DFT results

Ni3Zn2Al in Cmmm, #65 was studied in r²SCAN, where its mass per unit volume equals 7.948 g cm⁻³, its average nearest-neighbor distance ⟨d_NN⟩ equals 2.480 Å, its lattice constant a equals 3.807 Å, its unit-cell parameter b equals 11.40 Å, its c-axis length equals 3.212 Å and its Ni-site bond length averaged over the 8 nearest neighbours equals 2.490 Å.
Within r²SCAN, GeSi7 in Cm, #8 is found to have a mass per unit volume of 2.733 g cm⁻³, an average nearest-neighbor distance ⟨d_NN⟩ of 2.359 Å, a lattice constant a of 12.82 Å, a unit-cell parameter b of 3.867 Å, a c-axis length of 6.697 Å and a β (conventional cell) of 100.0 degrees.
NiCuTe in F-43m, #216 (-1% (001) biaxial strain) was studied in r²SCAN, where its mass per unit volume equals 8.437 g cm⁻³, its average nearest-neighbor distance ⟨d_NN⟩ equals 2.519 Å, its shortest Ni–X distance (X in the first shell) equals 2.519 Å, its longest Ni–neighbour distance in the first coordination sphere equals 2.519 Å and its strain along the (001) plane normal equals 1.514 %.
Within r²SCAN, NbTiRuC in P-6m2, #187 is found to have a mass per unit volume of 7.998 g cm⁻³, an average nearest-neighbor distance ⟨d_NN⟩ of 2.284 Å, a lattice constant a of 3.024 Å, a c-axis length of 13.31 Å and a Ti-site bond length averaged over the 3 nearest neighbours of 2.124 Å.
Within r²SCAN, Co3Ag2Ni3 in P3m1 is found to have a mass per unit volume of 9.520 g cm⁻³, an average nearest-neighbor distance ⟨d_NN⟩ of 2.482 Å, a lattice constant a of 2.601 Å, a c-axis length of 16.92 Å and a Ni-site bond length averaged over the 12 nearest neighbours of 2.579 Å.
CsRbAs2F8 in C2 was studied in GGA-PBEsol, where its mass per unit volume equals 3.586 g cm⁻³, its average nearest-neighbor distance ⟨d_NN⟩ equals 2.025 Å, its lattice constant a equals 12.56 Å, its unit-cell parameter b equals 4.787 Å, its c-axis length equals 8.223 Å and its β (conventional cell) equals 103.0 degrees.
Within r²SCAN, Be3MgS2Se2 in R3m, #160 is found to have a mass per unit volume of 3.194 g cm⁻³, an average nearest-neighbor distance ⟨d_NN⟩ of 2.184 Å, a lattice constant a of 3.661 Å, a c-axis length of 36.75 Å and a Mg-site bond length averaged over the 4 nearest neighbours of 2.469 Å.
Within r²SCAN, TiNb2C2 in Immm, #71 is found to have a mass per unit volume of 6.633 g cm⁻³, an average nearest-neighbor distance ⟨d_NN⟩ of 2.158 Å, a lattice constant a of 3.140 Å, a unit-cell parameter b of 4.395 Å, a c-axis length of 9.349 Å and a Ti-site bond length averaged over the 4 nearest neighbours of 2.181 Å.
TaCrCoPt in P2/m, #10 was studied in GGA-PBEsol, where its mass per unit volume equals 15.19 g cm⁻³, its average nearest-neighbor distance ⟨d_NN⟩ equals 2.633 Å and its Cr–neighbour distance averaged over the 12 closest atoms equals 2.661 Å.
LiH2N in Cm, #8 was studied in HSE, where its mass per unit volume equals 1.164 g cm⁻³, its average nearest-neighbor distance ⟨d_NN⟩ equals 1.270 Å, its lattice constant a equals 5.332 Å, its unit-cell parameter b equals 3.717 Å, its c-axis length equals 3.422 Å and its β (conventional cell) equals 105.0 degrees. In experiments on LiH2N (tetragonal, I-4), the density is 1.18 g/cm³.
Within GGA-PBEsol, PbHg2MgTe2S2 in C2 is found to have a mass per unit volume of 6.494 g cm⁻³, an average nearest-neighbor distance ⟨d_NN⟩ of 2.619 Å, a lattice constant a of 8.591 Å, a unit-cell parameter b of 11.59 Å, a c-axis length of 6.443 Å and a β (conventional cell) of 130.6 degrees.
HfPt2Se5Te in Cm, #8 was studied in r²SCAN+D3(BJ), where its mass per unit volume equals 8.323 g cm⁻³, its average nearest-neighbor distance ⟨d_NN⟩ equals 2.542 Å, its lattice constant a equals 6.372 Å, its unit-cell parameter b equals 11.07 Å, its c-axis length equals 6.491 Å and its β (conventional cell) equals 108.0 degrees.